A-type scandium sesquioxide by DFT (PBEsol) → structural energy difference relative to the R-3c form 74.45 meV atom⁻¹
Al2O3 [R3m] by MACE-MPA-0 (machine-learned potential) → structural energy difference relative to the R-3c form 93.28 meV atom⁻¹
A-type yttrium sesquioxide by SevenNet-l3i5+D3(BJ) (machine-learned potential) → structural energy difference relative to the R-3c form 6.03 meV atom⁻¹
LaGaSe$_3$ [Imma] by PET-OMAD-S (machine-learned potential) → structural energy difference relative to the R-3c form 8.04 meV atom⁻¹